DFT results

When anti-CdI2-type tantalum hemicarbide is calculated with PBEsol (remark: without LO-TO splitting), the highest phonon wavenumber at q = 0 (without LO–TO splitting) is 667 1/cm.
We ran RPA@r²SCAN on rhombohedral AlC₂LiO₆ (R3̄) and found that its enthalpy of formation is -2.12 eV/atom.
When rhombohedral HgPb₃S₅Sn (R3m) is calculated with HSE06, the enthalpy of formation is -0.41 eV/atom.
When B1 silver bromide is calculated with PBEsol, the bulk elastic modulus is 52 GPa. In the lab, it shows a bulk modulus of 40.5 GPa.
We ran DD-RSH-CAM on trigonal ordered Na₀.₅Rb₀.₅TaS₂ (P3̄m1) and found that its calculated lowest direct bandgap is 1.685 eV.
When tetragonal BaCu₂S₄Si (I4̄2m) is calculated with LDA, the cell volume per atom is 19.8 Å³/atom.
When wolframite-type gallium tantalate (biaxially strained by +1.2% in the (001) plane) is calculated with MACE-MPA-0+D3(BJ) (machine-learned potential), the ΔE vs. the undeformed cell is 3.193 meV per atom and the half-trace of the in-plane stress tensor (compression negative) is 3.848 GPa.
We ran PET-OMat-S (machine-learned potential) on TiSi2C3 (P3m1) (remark: without LO-TO splitting) and found that its highest phonon wavenumber at q = 0 (without LO–TO splitting) is 794 1/cm.
When Mg2SnZnO4 (Pmm2) is calculated with MACE-MPA-0+D3(BJ) (machine-learned potential), the cell volume per atom is 11.8 Å³/atom.
When cubic GeMg₆O₈ (Fm3̄m) is calculated with r2SCAN (remark: without LO-TO splitting), the highest phonon wavenumber at q = 0 (without LO–TO splitting) is 632 1/cm.
We ran r²SCAN+rVV10 on rhombohedral As₂PbTe₄ (R3̄m) and found that its unit-cell parameter a is 4.183 Å, its c-axis length is 41.18 Å, its ρ_calc is 6.926 g/cc and its average nearest-neighbor distance is 2.940 Å.
We ran r²SCAN+rVV10 on trigonal Mo₃Se₂Te₆Ti (P3m1) and found that its lowest zone-center optical phonon frequency (negative if imaginary) is 14.43 1/cm.